DFT results

With GGA-PBEsol, we obtain for ScInAlN3 (scandium indium aluminum nitride) (space group P3m1) a unit cell dimension a of 3.386 angstrom and a unit-cell parameter c of 16.06 angstrom.
With r²SCAN, we obtain for TaNbMo4P6 (space group P-6m2) a unit cell dimension a of 3.260 angstrom and a unit-cell parameter c of 19.41 angstrom.
With HSE, we obtain for scheelite-type ScVO4 (space group I4_1/a) a unit cell dimension a of 4.837 angstrom, a unit-cell parameter c of 10.64 angstrom, a density of 4.264 g/cm^3, an average nearest-neighbor distance of 1.792 angstrom and a minimum interatomic distance of 1.713 angstrom. As measured, ScVO4 (I41/amd) has a density of 3600 kg/m³.
Calculations on Ta substituting for Nb in Nb-Ir-Rh compound NbIr2Rh (space group P4/mmm) (25% Ta) with r²SCAN yield a unit cell dimension a of 3.895 angstrom, a unit-cell parameter c of 3.873 angstrom, an average distance from the dopant site to its 12 nearest neighbors of 2.749 angstrom and a lattice volume change on a per-atom basis of -0.037 %.
Calculations on PtTeSe4 (space group P-1) with r²SCAN+rVV10 yield a unit cell dimension a of 3.798 angstrom, a b-axis lattice constant of 6.328 angstrom, a unit-cell parameter c of 6.588 angstrom, a density of 7.155 g/cm^3, an average nearest-neighbor distance of 2.577 angstrom and a mean bond length at the Se site for 3-fold coordination of 2.666 angstrom.
With r²SCAN, we obtain for Co substituting for Fe in V5MoFe2 (space group I4/mmm) (12.5% Co) (remark: doubtful) a unit cell dimension a of 5.912 angstrom, a unit-cell parameter c of 5.982 angstrom and a lattice volume change on a per-atom basis of 3.983 %.
Calculations on Mn substituting for Hf in Hf2Ta3Nb3C8 (hafnium tantalum niobium carbide) (space group C2/m) (1 in 4) with r²SCAN yield a unit cell dimension a of 11.00 angstrom, a b-axis lattice constant of 6.347 angstrom, a unit-cell parameter c of 6.375 angstrom, an average distance from the dopant site to its 6 nearest neighbors of 2.236 angstrom and a lattice volume change on a per-atom basis of -0.996 %.
With GGA-PBEsol, we obtain for Ni substituting for Li (site 2 of 2) in hexagonal LiO (space group P6_3/mmc) (1 in 16) a unit cell dimension a of 3.105 angstrom, a unit-cell parameter c of 7.924 angstrom, an average distance from the dopant site to its 6 nearest neighbors of 2.011 angstrom and a lattice volume change on a per-atom basis of 3.737 %.
With r²SCAN, we obtain for Au1 Ni1 Pt1 Zn3 Zr3 (space group P3) a unit cell dimension a of 7.137 angstrom and a unit-cell parameter c of 3.462 angstrom.
With r²SCAN, we obtain for As substituting for Zn in cubic ZnO2 (1 in 16) a unit cell dimension a of 4.900 angstrom, an average distance from the dopant site to its 6 nearest neighbors of 2.156 angstrom and a lattice volume change on a per-atom basis of 1.703 %.
Calculations on Mg2Ni3In3 (space group P63/mcm) with r²SCAN yield a unit cell dimension a of 7.495 angstrom and a unit-cell parameter c of 5.470 angstrom.
With r²SCAN, we obtain for Te substituting for Ni in LaNiO3 (space group R-3c) (25% Te) a unit cell dimension a of 5.648 angstrom, a unit-cell parameter c of 13.56 angstrom, an average distance from the dopant site to its 6 nearest neighbors of 1.925 angstrom and a lattice volume change on a per-atom basis of 10.88 %.